Simulation summary

PBE0-D3(BJ)//ωB97X-D3(BJ) run on gas-phase dissociative electron attachment e⁻ + Co(acac)(C4H6) → Co(acac)⁻ + 1,3-C4H6, acac: acetylacetonato, ligand: butadiene (remark: not checked against measurements) finished: thermochemical threshold at 0 K = 1.63 eV
r2SCAN run on cubic hafnium carbide in Fm3̄m, tensile loading in the [100] direction, uniaxial stress state (remark: not checked against measurements; approximate; only a few wavevectors were tested) finished: critical true stress σc (phonon instability occurs first) = 26.3 GPa, nominal tensile strain at the onset of instability = 8.5 %
r2SCAN run on a regular Si-O bond near the interface of SiO2 on Si0.5Ge0.5(001) strained to Si, 0.6 Å into the Si0.5Ge0.5 from interface 1, total charge 0, reaction: Si-O + H2O → Si-OH + H-O (remark: one path at one site in one model; not checked against measurements) finished: relative energy of the initial state (zero: separated neutral site and H₂O gas molecule) = -0.06 eV, ETS relative to neutral site + H₂O(g) = 1.57 eV, final-state energy on the reaction path, measured from the unreacted neutral site and isolated H₂O = 1.02 eV
RPBE//rev-vdW-DF2 run on surface reaction CF₂C(O)CHC(CF₃)O* → CF₃C(O)CHC(CF)O* + F* over θ-CuAl₂(101) (Al/Cu termination) (remark: the saddle has no imaginary mode on a rigid slab) finished: Ea from the adsorbed reactant = 0.58 eV
r2SCAN run on zircon-type hafnium silicate, boron–yttrium complex (B(Si)–Y(Hf)), lowest-energy configuration for each charge state (remark: the pair may not be bound; not checked against measurements) finished: lowest principal value of the force dipole tensor at defect charge q = -2, Fermi level at the top of the valence band (positive when it dilates the crystal) = 2.4 eV, intermediate principal component of the defect elastic dipole in charge state -2, Fermi energy at the valence-band maximum, positive for a defect that expands the host = 5.7 eV, largest principal value of the elastic dipole tensor in charge state -2 with the Fermi level at the VBM (positive for lattice expansion) = 5.9 eV
r2SCAN on HSE06 geometries run on wurtzite gallium nitride in P6₃mc, indium–zinc complex (In(Ga)–Zn(Ga)), charge 0, spin 1/2, about Cs symmetry, nucleus: In with 4 N at 2.10 to 2.12 Å, part of the defect, 5.0 Å from the atom with the most spin (remark: the isotropic part lacks core polarization) finished: isotropic part of the ¹¹⁵In hyperfine interaction = -87.9 MHz, anisotropic ¹¹⁵In hyperfine interaction constant b (A∥ = a + 2b) = 7.25 MHz
LDA run on Ruddlesden-Popper Sr₅Ti₄O₁₃ with Ti-site Sn substitution (x = 2/2 per formula unit), lowest arrangement found, stress-free, space group Cc, the ideal Ruddlesden-Popper cell's axes a ≤ b (remark: not checked against measurements; functionals disagree on whether it's polar; includes local shifts around the defects) finished: average polar shift of Ti in the a direction = 0.009 Å, mean polar off-centring of titanium along the b axis = 0.009 Å, average polar shift of Ti in the c direction = 0.009 Å
PBE0-D3(BJ)/SMD//B3LYP-D4 run on the aqueous cleavage of the Ge-O bond of Ge(GeH3)(OH)2-OGeH3 (a cluster model of germanium's native oxide) by H2O2 (keeping its O-O bond), 3 further explicit waters, etchant at 1 mol/L, associative path (remark: this method missed its lab check) finished: maximum Gibbs energy rise from the reactants or any minimum to a later transition state at 25 °C = 76.1 kJ/mol, lg(k/s⁻¹) per bond from Eyring theory at 25 °C and c(etchant) = 1 mol/L = -0.5
HSE06 run on oxygen vacancy with incorporated hydrogen near the interface between amorphous ZrO₂ and the amorphous Al₂O₃ beneath it, 0.1 Å from interface 1 on the amorphous Al₂O₃ side (remark: one site in one model; the glass itself may hold the carrier; includes a wider rearrangement of the stack; this method missed its lab check) finished: 0/-1 CTL referenced to the VBM of amorphous ZrO₂ = 4.62 eV
ωB97M-V//ωB97X-D3(BJ) run on gas-phase reaction Sc(OH)₂Cl + H₂O → Sc(OH)₃ + HCl (remark: this method missed its lab check on transition metals' reaction enthalpies; a structure keeps a stray imaginary mode) finished: 298 K reaction enthalpy = 47.3 kJ/mol, reaction Gibbs free energy (T = 100 °C, p = 1 bar) = 49.3 kJ/mol, reaction Gibbs free energy (T = 200 °C, p = 1 bar) = 49.7 kJ/mol, reaction Gibbs free energy (T = 300 °C, p = 1 bar) = 49.9 kJ/mol, reaction Gibbs free energy (T = 400 °C, p = 1 bar) = 49.9 kJ/mol
r2SCAN+rVV10 on rescaled r2SCAN geometries run on cubic aluminum in Fm3̄m, P bound to a monovacancy, phosphorus uptake from PH₃ with H₂ evolution, at a site bordered by 12 Al, counting the cost of creating the vacancy (remark: not checked against measurements) finished: solution energy E_sol excluding zero-point energy = 0.51 eV, heat of solution with the ZPE correction calculated in r2SCAN = 0.29 eV
DD-r2SCAN run on monoclinic gallium(III) oxide, magnesium–vacancy complex (Mg(Ga)–V(Ga)), Ga sites with 4 O ligands, mean bond length 1.84 Å, and 4 O ligands, mean bond length 1.84 Å, net spin moment 1 μB when the charge is +1 and 2 μB when it is 0, metastable geometry at charge 0 (remark: the same atoms are lower as another defect; one charge is never the lowest (negative U); the pair isn't bound at some charges) finished: configuration coordinate displacement ΔQ for the +1/0 transition = 4.16 amu^½ Å, max. atomic displacement, +1/0 = 0.64 Å